First-principles data

Q: What does PBEsol on HSE06 geometries give for an O vacancy (charge +2; 4.9 Å into the amorphous SiO2 from the interface; nearest its centre are O at 2.1 Å, Si at 2.2 Å and Si at 2.3 Å) in a stack of amorphous SiO2 with a monoclinic HfO2(001) overlayer (remark: atoms' shifts narrowly missed their lab check; one small model of the interface)?
A: The initial-state O 1s binding-energy shift caused by the defect (one atom 3.0 Å from the defect's centre) is 2.76 eV, the initial-state O 1s binding-energy shift caused by the defect (one atom 3.1 Å from the defect's centre) is 1.07 eV, the initial-state O 1s binding-energy shift caused by the defect (one atom 3.3 Å from the defect's centre) is 2.59 eV, the initial-state O 1s binding-energy shift caused by the defect (one atom 3.4 Å from the defect's centre) is 0.86 eV, the initial-state Si 2p binding-energy shift caused by the defect (one atom 3.5 Å from the defect's centre) is 1.23 eV and the initial-state Si 2p binding-energy shift caused by the defect (one atom 3.6 Å from the defect's centre) is 1.40 eV.

Q: What does PBEsol on r²SCAN geometries give for a substitutional Zn impurity at the Ta site (Zn_Ta) in Ta2N (P-31m, no. 162) (Δμ_i ≤ 0 and vacancy E_f ≥ 0 as the only bounds on the rich limits, no limits from other compounds) (remark: not checked against measurements)?
A: The solution energy (Ta-rich, Zn from bulk Zn) is 2.38 eV and the solution energy (N-rich, Zn from bulk Zn) is 0.79 eV.

Task: estimate the HSE06-D3(BJ)//r²SCAN+rVV10 result for the reaction N-H* + SiH3(NiPr2) → N-SiH3* + HNiPr2 (first ligand exchange) on amorphous Si3N4 with 4.3 NH2 and 4.3 NH per nm² (in-plane supercell area of 1.16 nm²) (remark: r2SCAN+rVV10 missed its lab check on barriers; its edge-sharing tetrahedra may be unusually reactive; one patch of a glass that a learned potential made).
Answer: activation barrier (from the adsorbed state) 1.18 eV, transition-state energy (relative to the separated reactants) 0.35 eV, reverse barrier (from the adsorbed products) 1.44 eV and overall barrier (largest rise from any state to a later one, desorption included) 1.18 eV

Task: estimate the LAK on r²SCAN geometries result for an H atom (neighbours In at 1.79 Å (which has 5 O); nearest O at 2.58 and 2.81 Å; H at 2.29 Å) at an O vacancy holding two H (charge 0; as two H on metals; the missing O was bonded to 3 In; nearest metals In at 2.2 Å, In at 2.3 Å, In at 2.4 Å, In at 3.2 Å and In at 3.2 Å) in amorphous In2O3 (remark: such values missed their lab check, which had only other elements; a learned potential made the glass).
Answer: quadrupole coupling C_Q of ²H 0.055 MHz and field-gradient asymmetry η 0.15

Q: What does r²SCAN give for Cr at the coincidence interface of Cu(111) with bcc Ta(110) (one solute atom per 0.78 nm², with Ta strained 3.1% and -2.7% to fit a 14:10 surface-cell match at 10.2° rotation) (remark: not checked against measurements; an idealized interface, with no sites tried inside the Ta; the conductor would break within itself first)?
A: The free-surface segregation energy from a substitutional site in bulk Cu (negative if bound) (solute on the Cu fracture surface) is -0.10 eV.

Task: estimate the HSE06 on r²SCAN geometries result for an O atom (bonded to 2 Ga and 1 Zn at 1.82 to 1.89 Å) in In-Ga-Zn oxide (amorphous, 1:3:6 metal atomic ratio) (quenched sample no. 6, free of defects) (remark: such values missed their lab check; a learned potential made the glass).
Answer: quadrupole coupling C_Q of ¹⁷O 4.76 MHz

Q: What does HSE give for the N–Y complex (N_O–Y_Zr) in HfZrO4 (Pc, no. 7) (polar o-phase, (001) planes stacked Hf/Zr/Hf/Zr, q = +3, spin state S = 1/2, O site with a first shell of 1 Hf + 2 Zr at d_avg = 2.11 Å, local symmetry ~C1)?
A: The net spin on all the Hf atoms is 0.01 electrons, the net spin on all the N atoms is 0.55 electrons, the net spin on all the O atoms is 0.41 electrons, the net spin on all the Y atoms is 0.02 electrons and the net spin on all the Zr atoms is 0.01 electrons.

Q: What does HSE06 on r²SCAN geometries give for an O atom (bonded to 4 Zn at 1.97 to 2.16 Å) in amorphous InZnO_x (In/Zn = 1/5) (quenched sample no. 4, free of defects) (remark: such values missed their lab check; a learned potential made the glass)?
A: The quadrupole coupling C_Q of ¹⁷O is -1.85 MHz.